Simulation summary

GGA-PBE run on cubic perovskite CsCaCl3 [Pm-3m], +3% biaxial strain in the (110) plane, other dimensions held finished: strain energy = 9.473 meV per atom, avg. in-plane stress (+ = tension) = 1.440 GPa
r²SCAN run on rhombohedral double perovskite Ba2BiTaO6, biaxially strained by +0.8% in the (0001) plane finished: strain energy = 1.479 meV per atom, avg. in-plane stress (+ = tension) = 1.870 GPa
PET-OMat-S (machine-learned potential) run on MnIn2O4 [Fd-3m, #227], biaxially strained by -0.75% in the (001) plane finished: strain energy = 0.652 meV per atom, avg. in-plane stress (+ = tension) = -1.038 GPa
MACE-MPA-0 (machine-learned potential) run on Gd2O2Se [P-3m1], -2.4% uniaxial strain along [0001] finished: strain energy = 4.563 meV per atom, uniaxial stress σ (positive in tension) = -3.320 GPa
rigid-ion Morse (force field) run on clinoenstatite-type magnesium metagermanate, uniaxial strain ε = +3.6% along [001] finished: strain energy = -4.235 meV per atom, uniaxial stress σ (positive in tension) = -1.306 GPa
PET-OMAD-S (machine-learned potential) run on PtAu [R-3m], +0.8% biaxial strain in the (0001) plane finished: strain energy = 1.698 meV per atom, avg. in-plane stress (+ = tension) = 2.032 GPa
CHGNet 0.3.0 (machine-learned potential) run on Al5GaAs4Sb2 [P1, #1], biaxially strained by +2% in the (100) plane finished: strain energy = 3.026 meV per atom, avg. in-plane stress (+ = tension) = 0.987 GPa
MACE-MPA-0+D3(BJ) (machine-learned potential) run on layered hexagonal AlN [P63/mmc], -2.4% uniaxial strain along [0001] finished: strain energy = 4.281 meV per atom, uniaxial stress σ (positive in tension) = -6.063 GPa